Computed values

Calculations on Pt on a lattice site neighboring a Na interstitial defect in diamond cubic Si (charge +1) with DFT (r2SCAN) (remark: such values missed their lab check; the ground state's spin is unsure; one k-point can split like atoms by about 0.3 eV; the frozen core may make Si's shifts 10 to 20% too large) yield an initial-state Si 2p binding-energy shift from the perfect crystal (one atom 2.1 Å from the defect's centre, the lower in value of 2 sorts there) of -0.10 eV, an initial-state Si 2p binding-energy shift from the perfect crystal (one atom 2.1 Å from the defect's centre, the higher in value of 2 sorts there) of 0.66 eV, an initial-state Si 2p binding-energy shift from the perfect crystal (mean over 2 atoms 3.1 Å from the defect's centre, the lower in value of 2 sorts there) of 0.30 eV, an initial-state Si 2p binding-energy shift from the perfect crystal (mean over 2 atoms 3.1 Å from the defect's centre, the higher in value of 2 sorts there) of 0.47 eV, an initial-state Si 2p binding-energy shift from the perfect crystal (mean over 2 atoms 3.3 Å from the defect's centre) of 0.55 eV and an initial-state Si 2p binding-energy shift from the perfect crystal (mean over 2 atoms 3.5 Å from the defect's centre) of 0.51 eV.
Calculations on a Ti dopant on a Si site neighboring the C vacancy in 4H-SiC (4H polytype, charge +2, on the C site with 4 Si at 1.88 to 1.90 Å and the Si site with 4 C at 1.88 to 1.89 Å) with DFT (r2SCAN) (remark: such values missed their lab check; the frozen core may make Si's shifts 10 to 20% too large) yield an initial-state Si 2p binding-energy shift from the perfect crystal (mean over 3 atoms 2.4 Å from the defect's centre) of 1.37 eV and an initial-state Si 2p binding-energy shift from the perfect crystal (mean over 2 atoms 3.2 Å from the defect's centre) of 0.76 eV.